Simulation summary

We ran r2SCAN on MgAuGa (P$\bar{6}$2m) and found that its formation energy is -0.45 eV per atom.
We ran r2SCAN on NaWSbO$_{6}$ (Imma) and found that its formation energy is -2.00 eV per atom.
We ran r2SCAN+U+rVV10 on RbGeVBr$_{6}$ (P312) and found that its formation energy is -1.07 eV per atom.
We ran r2SCAN on BaLa$_{2}$FeS$_{5}$ (I4/mcm) and found that its formation energy is -2.09 eV per atom.
When Rb2KCmF6 (P21/c) is calculated with r2SCAN, the formation energy is -3.44 eV per atom.
We ran r2SCAN on CsZr2(AsO4)3 (R-3c) and found that its formation energy is -2.29 eV per atom.
We ran r2SCAN on CaPt12B6 (R-3m) and found that its formation energy is -0.31 eV per atom.
We ran r2SCAN on Hf6C4P (Cmcm) and found that its formation energy is -1.12 eV per atom.
When Ba$_{2}$AuIn (P2$_{1}$/m) is calculated with r2SCAN, the formation energy is -0.62 eV per atom.
When MoCrCo$_{2}$ (Fm$\bar{3}$m) is calculated with r2SCAN, the formation energy is 0.12 eV per atom.
When RbNa$_{2}$NpBr$_{6}$ (R3) is calculated with r2SCAN+rVV10, the formation energy is -1.86 eV per atom.
When Nb$_{3}$Pt$_{2}$N (P4$_{1}$32) is calculated with r2SCAN, the formation energy is -0.90 eV per atom.
We ran r2SCAN on Ba$_{20}$Al$_{5}$Ru$_{7}$O$_{44}$ (Pm) and found that its formation energy is -2.60 eV per atom.
We ran r2SCAN on BaSrF4 (R-3m) and found that its formation energy is -4.20 eV per atom.
When ScAlSe3 (Pnma, No. 62) is calculated with r2SCAN+rVV10, the formation energy is -1.49 eV per atom.
When Cs$_{2}$TcO$_{4}$ (Pnma) is calculated with r2SCAN, the formation energy is -1.86 eV per atom.
When ScGe (Cmcm) is calculated with r2SCAN, the formation energy is -0.85 eV per atom.
We ran r2SCAN+rVV10 on Na$_{2}$ZrTeSe$_{2}$ (C2/m) and found that its formation energy is -1.39 eV per atom.
We ran r2SCAN on Pd$_{4}$Au$_{4}$In (I4/mmm) and found that its formation energy is -0.26 eV per atom.
When Cu$_{2}$HgMnS$_{4}$ (I$\bar{4}$2m) is calculated with r2SCAN, the formation energy is -0.46 eV per atom.
When CoRhPt2 (P4mm) is calculated with r2SCAN, the formation energy is -0.06 eV per atom.
We ran r2SCAN+U on Ba$_{3}$Cr$_{2}$TaO$_{9}$ (Ama2) and found that its formation energy is -2.99 eV per atom.
When Mg$_{2}$Ir$_{3}$Zn$_{3}$ (Amm2) is calculated with r2SCAN, the formation energy is -0.31 eV per atom.
When C$_{2}$H$_{4}$F$_{7}$OSb (P2$_{1}$/c) is calculated with r2SCAN+rVV10, the formation energy is -1.53 eV per atom.
When CaSbCl6 (C2/m) is calculated with r2SCAN+rVV10, the formation energy is -1.57 eV per atom.
When (NH4)2PtBr6 (Fm-3m) is calculated with r2SCAN+rVV10, the formation energy is -0.55 eV per atom.
When Na2CuIrF7 (Imma) is calculated with r2SCAN, the formation energy is -2.19 eV per atom.
We ran r2SCAN on Nb$_{3}$Mn$_{2}$Al$_{3}$ (Immm) and found that its formation energy is -0.26 eV per atom.
When V3Zn4 (P63/m) is calculated with r2SCAN, the formation energy is -0.02 eV per atom.
When Pb2CdPtO6 (Cmmm) is calculated with r2SCAN, the formation energy is -0.98 eV per atom.
We ran r2SCAN+rVV10 on Ag5AuTe4 (C2/m) and found that its formation energy is -0.01 eV per atom.
We ran r2SCAN on NiZn$_{2}$Ga (P6$_{3}$/mmc) and found that its formation energy is -0.23 eV per atom.